transition-state theory on optB88-vdW//r2SCAN+rVV10 run on OH-terminated amorphous SiO2 (4.1 OH nm⁻²), reaction O-H* + MoF6 → O-MoF5* + HF at a full inhibitor layer of trimethoxy(propyl)silane (bound by Si(nPr)(OMe)3 + H* → SiC5H13O2* + CH4O; 2.8 per nm²), 1.45 nm² cell, gas at 10 Pa (remark: not checked against measurements; one patch of a glass that a learned potential made; the slab has a lower form; with estimated vibrations) finished: log k (base 10, k in s⁻¹) for the surface reaction from the adsorbed state at 400 °C = -5.2